compound & space group & system & functional & remark & result \\
\hline
monoclinic TaW$_{3}$Ge$_{4}$Si$_{4}$ & Cm, monoclinic & - & DFT (LDA) & - & density of states within about 0.4 eV of the Fermi level 0.247 states/eV per atom \\
orthorhombic AgCuO$_{4}$ & Imma, orthorhombic & (110)-oriented surface, 6.1 Å film & DFT-PBEsol & - & mean distance to the nearest neighbour 1.882 Å; distance between the film's outermost nuclei 4.814 Å; shortest distance between two atoms 1.807 Å \\
InGaTe2 & R-3m & (11-20) surface, 4.2 Å film & DFT-PBE & - & electron affinity 4.57 eV \\
ZrTiSi4 & Amm2 & (010) surface, 3.6 Å film & PET-OMat-S (machine-learned potential) & - & surface energy 1.87 J/m² \\
orthorhombic W$_{2}$MoSi$_{6}$ & Fmmm, orthorhombic & - & DFT-PBEsol & - & lattice constant a 4.530 Å; lattice constant b 7.827 Å; lattice constant c 13.59 Å \\
monoclinic In$_{5}$P$_{2}$AsSb$_{2}$ & Cm, monoclinic & (010)-oriented surface, 4.4 Å film & DFT-PBEsol & - & surface energy 0.44 J/m² \\
InGa2P3 & Imm2 & (010) surface, 5.9 Å film & revPBE & - & calculated smallest direct gap 0.908 eV \\
trigonal Ga$_{3}$AlN$_{3}$P & P3m1, trigonal & - & DFT-PBEsol & - & lattice constant a 3.318 Å; lattice constant c 11.08 Å \\
InGa3O6 & Cm & - & DFT-PBEsol & doubtful & lattice constant a 11.46 Å; lattice constant c 6.749 Å \\
trigonal WMoSTe$_{3}$ & P3m1, trigonal & V$_\text{S}$[0], under +2.4% of biaxial strain in the (0001) plane (on the ordered crystal's own axes), 24-atom cell & rev-vdW-DF2 & doubtful & net spin moment of the cell 0.126 μB; largest spin moment on one atom 0.041 μB \\
tetragonal MoNi & P4/mmm, tetragonal & (101)-oriented surface, 12.8 Å film & DFT-PBEsol & - & surface energy 2.58 J/m² \\
InBi & - & slab cut parallel to the (100) plane, about 7 Å thick & DFT-PBEsol & - & density of states within about 0.2 eV of the Fermi level 0.606 states/eV per atom \\